Computed values

cubic MgHfF6 (#225) by SevenNet-l3i5 (machine-learned potential) (remark: without LO-TO splitting) => top zone-centre optical mode 658 1/cm
RbMgAgTe2 (I-4m2), -1% uniaxial strain along [001] by r2SCAN (remark: without LO-TO splitting) => top zone-centre optical mode 251 1/cm
Ti2HgCl4 (C2/m), at 1 GPa by LDA (remark: without LO-TO splitting) => top zone-centre optical mode 426 1/cm
cubic TiNiCuAl (#216), under an applied pressure of 4 GPa by PET-OMAD-S (machine-learned potential) (remark: without LO-TO splitting) => top zone-centre optical mode 318 1/cm
BaRhNiGa2 (I-4m2) by HSE06 (remark: without LO-TO splitting) => top zone-centre optical mode 263 1/cm
cubic CdSiF6 (#225) by HSE06 (remark: without LO-TO splitting) => top zone-centre optical mode 726 1/cm
hexagonal SnZnSe2 (#186) by rVV10 (remark: without LO-TO splitting) => top zone-centre optical mode 226 1/cm
Ca2FeCo3Si2P2 (C2), +1.2% biaxial strain in the (001) plane by PBEsol (remark: without LO-TO splitting) => top zone-centre optical mode 406 1/cm